First-principles data

Task: estimate the r²SCAN result for Ba3YIn4 (P4/mmm).
Answer: enthalpy of formation -0.54 eV/atom

Task: estimate the r²SCAN result for Cu2SnS3 (Imm2).
Answer: enthalpy of formation -0.42 eV/atom
When Cu2SnS3 (phase not stated) is measured, the formation enthalpy is -263.79 kJ/mol (298 K, from measured reaction enthalpy plus reference data).

Q: What does r²SCAN give for molybdenum manganese silicide (Mo3Mn3Si2) (R32, rhombohedral)?
A: The enthalpy of formation is -0.17 eV/atom.

Q: What does r²SCAN give for La2Cu3Au (Fmmm)?
A: The enthalpy of formation is -0.40 eV/atom.

Task: estimate the r2SCAN+U result for potassium sodium manganese oxide (K2NaMnO4) (Fddd, orthorhombic).
Answer: enthalpy of formation -1.82 eV/atom

Task: estimate the r²SCAN result for Al2 Co1 Fe1 Ir2 Zr2 (P-4m2, tetragonal).
Answer: enthalpy of formation -0.73 eV/atom

Task: estimate the r²SCAN result for LiAcIr2Ga2 intermetallic (P-3m1, trigonal).
Answer: enthalpy of formation -0.69 eV/atom

Q: What does r²SCAN give for calcium cobalt germanide (Ca2Co3Ge5) (C2/c, monoclinic)?
A: The enthalpy of formation is -0.36 eV/atom.

Q: What does r2SCAN+rVV10 give for La3AgO (Cmcm)?
A: The enthalpy of formation is -1.32 eV/atom.

Q: What does r2SCAN+U give for NaNpSnBr6 (P-31c)?
A: The enthalpy of formation is -1.51 eV/atom.

Task: estimate the r2SCAN+rVV10 result for calcium lanthanum arsenide (Ca3LaAs3) (P2_13, cubic).
Answer: enthalpy of formation -1.52 eV/atom

Q: What does r²SCAN give for BaIr2Ga3 intermetallic (Cmcm, orthorhombic)?
A: The enthalpy of formation is -0.63 eV/atom.